Computed values

CuScSe₂ in C2/m was studied in r2SCAN, where its root-mean-square displacement of Cu along one axis at 0 K equals 0.051 Å, its root-mean-square displacement of Sc along one axis at 0 K equals 0.049 Å and its root-mean-square displacement of Se along one axis at 0 K equals 0.041 Å.

RhSi in Pnma was studied in r2SCAN, where its ∂Pa/∂T at constant strain at 300 K equals 5.1 MPa/K, its b-axis thermal pressure coefficient at 300 K equals 5.4 MPa/K and its ∂Pc/∂T at constant strain at 300 K equals 4.1 MPa/K.

Within r2SCAN, Mg₃ZnO₄ in Cmmm is found to have a root-mean-square displacement of Mg along one axis at 298 K of 0.065 Å, a root-mean-square displacement of Zn along one axis at 298 K of 0.068 Å and a root-mean-square displacement of O along one axis at 298 K of 0.065 Å.

Within HSE06 + SOC, electrons in SrSn3Se4 in Pm is found to have a peak τ-scaled power factor σS²/τ at 300 K of 9.3 ×10¹⁰ W/(m K² s), a peak τ-scaled power factor σS²/τ at 600 K of 22 ×10¹⁰ W/(m K² s) and a peak τ-scaled power factor σS²/τ at 900 K of 39 ×10¹⁰ W/(m K² s).

Within r2SCAN+rVV10, ZrNCl in R-3m (at 600 K) is found to have a cubic anharmonic force as a percentage of the harmonic force at classical thermal displacements of 17, a percentage contribution of four-phonon processes to the scattering of heat-carrying phonons of 9 and a Wigner coherence term as a percentage of total κL of 2.

Ti3GeO8 in C222 was studied in r2SCAN, where its strongest infrared line wavenumber equals 289 1/cm, its band strength A of the most intense IR absorption equals 3562 km/mol, its total infrared intensity equals 21172 km/mol and its maximum polar-mode LO frequency ωLO equals 851 1/cm.

Within r2SCAN + SOC, Hf₂TiNi₂Pd₂As₄ in Pm (remark: The undoped crystal's own electrons and holes change the coefficient by 10 μV/K or more up to 10²⁰ per cm³ at 300 K, up to 10²¹ at 600 K and up to 10²¹ at 900 K, and the second set's often at heavier doping and lower temperature too. Those values, of which some even have their sign reversed, hang on the overlap, and on giving electrons and holes the same relaxation time. r2SCAN can close a real gap. HSE06 gives these bands no gap) is found to have an intrinsic thermopower along the most conductive direction at 300 K of 3 μV/K, an intrinsic thermopower along the most conductive direction at 600 K of 25 μV/K, an intrinsic thermopower along the most conductive direction at 900 K of 34 μV/K, an undoped Seebeck coefficient along the second-best conducting direction at 300 K of -10 μV/K, an undoped Seebeck coefficient along the second-best conducting direction at 600 K of -34 μV/K and an undoped Seebeck coefficient along the second-best conducting direction at 900 K of -41 μV/K.

Within HSE06 + SOC, Zn3In2S6 in P3m1 is found to have an intrinsic Seebeck coefficient at 600 K of -363 μV/K and an intrinsic Seebeck coefficient at 900 K of -219 μV/K.